Simulation summary

r2SCAN+rVV10 run on isolated slab with 6 metal-atom layers built from bulk non-polar Pbcn ZrO2 in the (100) orientation, indexed with a = 5.0 Å, b = 5.6 Å, c = 5.2 Å, 1 × (O → 2 F) per 29 Å² surface cell on each side (remark: not checked against measurements; the Pbcn crystal isn't quite a minimum) finished: average bond length in cation layer 1 from the surface (averaged over both surfaces) = 2.073 angstrom, average bond length in cation layer 2 from the surface (averaged over both surfaces) = 2.126 angstrom, average bond length in cation layer 3 from the surface (averaged over both surfaces) = 2.118 angstrom